First-principles data

gaseous FeI(CO)4, name: tetracarbonyliodoiron / B2GP-PLYP-D3(BJ)//ωB97X-D3(BJ) (remark: not checked against measurements; the double hybrid and the other functionals disagree) / adiabatic electron affinity EA_ad 4.04 eV
Si(100)-(2×1), with one H on each dimer atom, recoil ejection of H from the surface, kick 25° from the outward normal at a random open azimuth to the H atom, which has 1 H-Si bond to the surface and is outermost, 1.18 nm² cell at 0 K / DFT-r2SCAN (remark: this method missed its lab check on differences between elements' cohesive energies) / energy to remove a neutral H atom to infinity without relaxation 3.51 eV